Computed values

| compound | symmetry | system | functional | result |
|---|---|---|---|---|
| HfTiN2S | I4mm | (001) biaxial strain, ε = +1% | PET-OMAD-S (machine-learned potential) | frequency of the lowest Γ-point optical mode (negative values denote imaginary frequencies) 64.35 cm-1 |
| TaRuRhGa | F-43m | on the lattice of ZrRuRhGa | PET-OMat-S (machine-learned potential) | frequency of the lowest Γ-point optical mode (negative values denote imaginary frequencies) 120.4 cm-1 |
| PbZn3SeTe3 | Pmm2 | - | r²SCAN | frequency of the lowest Γ-point optical mode (negative values denote imaginary frequencies) 24.43 cm-1; average high-frequency dielectric constant 8.115; polarization-averaged long-wavelength refractive index 2.849 |
| Ga5AlP2As4 | R3 | uniaxially strained by +3.6% along [1-100], zero transverse strain | GGA-PBEsol | frequency of the lowest Γ-point optical mode (negative values denote imaginary frequencies) 61.68 cm-1 |
| KRbCdZn2Se4 | Cm | lattice parameters set to KRbMgZn2Se4 values | r²SCAN | frequency of the lowest Γ-point optical mode (negative values denote imaginary frequencies) 38.38 cm-1; average high-frequency dielectric constant 5.129; polarization-averaged long-wavelength refractive index 2.265 |
| BN | F-43m | +1.5% [110]/[001] shear strain | HSE06 | frequency of the lowest Γ-point optical mode (negative values denote imaginary frequencies) 1061 cm-1 |
| CaMnBr5Cl | P1 | - | rVV10 | frequency of the lowest Γ-point optical mode (negative values denote imaginary frequencies) 19.25 cm-1 |
| Sn3SiGe4 | Cm | P = 1.5 GPa | PET-OMAD-S (machine-learned potential) | frequency of the lowest Γ-point optical mode (negative values denote imaginary frequencies) 23.04 cm-1 |
| CdTiN2 | R-3m | - | GGA-PBEsol | frequency of the lowest Γ-point optical mode (negative values denote imaginary frequencies) -166.2 cm-1 |
| GaSbSe4 | P-42c | - | r2SCAN+D3(BJ) | frequency of the lowest Γ-point optical mode (negative values denote imaginary frequencies) 42.16 cm-1 |
| Sr3SeTe2 | P-3m1 | - | MACE-MPA-0 (machine-learned potential) | frequency of the lowest Γ-point optical mode (negative values denote imaginary frequencies) 61.79 cm-1 |
| FeB-type TiSi | Pnma | +0.8% biaxial strain in the (100) plane | r²SCAN | frequency of the lowest Γ-point optical mode (negative values denote imaginary frequencies) 172.2 cm-1 |